## Ru (Fm-3m, cubic), in shear on (111) along [11-2], other stresses relaxed
r²SCAN results
lowest vibrational frequency of a small supercell strained 7% in shear (rigid translations removed, imaginary shown as negative): 2.27 THz

## ZrN (Fm-3m, cubic), in shear on (111) along [1-10], other stresses relaxed
r²SCAN results
lowest vibrational frequency of a small supercell strained 21% in shear (rigid translations removed, imaginary shown as negative): 1.38 THz

## Co (P6_3/mmc, hexagonal), in tension along [10-11], other stresses relaxed
GGA-PBEsol results
lowest vibrational frequency of a small supercell strained 7.5% in tension (rigid translations removed, imaginary shown as negative): 1.00 THz

## IrAl3 (P6_3/mmc, hexagonal), Na3As-type structure, in shear on (0001) along [-12-10], other stresses relaxed
r²SCAN results
lowest vibrational frequency of a small supercell strained 17.5% in shear (rigid translations removed, imaginary shown as negative): 1.52 THz

## HfC (Fm-3m, cubic), in shear on (111) along [11-2], other stresses relaxed
r²SCAN results
remark: past the first instability in r2SCAN
lowest vibrational frequency of a small supercell strained 21% in shear (rigid translations removed, imaginary shown as negative): -3.10 THz
lowest vibrational frequency of a small supercell strained 35% in shear (rigid translations removed, imaginary shown as negative): -10.99 THz

## Si2N2O (Cmc2_1, orthorhombic), sinoite structure, axes c < b < a, in tension along [001], other stresses relaxed
r²SCAN results
lowest vibrational frequency of a small supercell strained 17.5% in tension (rigid translations removed, imaginary shown as negative): 3.44 THz

## RuSi (Pm-3m, cubic), under a constant hydrostatic tension of 2 GPa, in tension along [111], other stresses relaxed, stress and strain counted from the hydrostatic state
r²SCAN results
remark: past the first instability in r2SCAN
lowest vibrational frequency of a small supercell strained 7.5% in tension (rigid translations removed, imaginary shown as negative): -0.97 THz
lowest vibrational frequency of a small supercell strained 10% in tension (rigid translations removed, imaginary shown as negative): -2.88 THz
lowest vibrational frequency of a small supercell strained 17.5% in tension (rigid translations removed, imaginary shown as negative): -4.34 THz

## Mo2C (Pbcn, orthorhombic), ζ-Fe2N-type structure, axes a < c < b, in tension along [001], other stresses relaxed
r²SCAN results
remark: past the first instability in r2SCAN
lowest vibrational frequency of a small supercell strained 15% in tension (rigid translations removed, imaginary shown as negative): -1.27 THz
lowest vibrational frequency of a small supercell strained 17.5% in tension (rigid translations removed, imaginary shown as negative): -2.08 THz

## Zr (P6_3/mmc, hexagonal), in shear on (0001) along [2-1-10], other stresses relaxed
r²SCAN results
lowest vibrational frequency of a small supercell strained 15.8% in shear (rigid translations removed, imaginary shown as negative): 1.56 THz

## Al3Sc (Pm-3m, cubic), L12 structure, under a constant hydrostatic pressure of 8 GPa, in tension along [100], other stresses relaxed, stress and strain counted from the hydrostatic state
r²SCAN results
lowest vibrational frequency of a small supercell strained 15% in tension (rigid translations removed, imaginary shown as negative): 1.45 THz

## AlAs (F-43m, cubic), under a constant hydrostatic tension of 2 GPa, in tension along [100], other stresses relaxed, stress and strain counted from the hydrostatic state
r²SCAN results
lowest vibrational frequency of a small supercell strained 30% in tension (rigid translations removed, imaginary shown as negative): 1.97 THz

## IrSi (Pnma), MnP-type structure, axes b < a < c, in tension along [010], other stresses relaxed
r²SCAN results
lowest vibrational frequency of a small supercell strained 15% in tension (rigid translations removed, imaginary shown as negative): 0.90 THz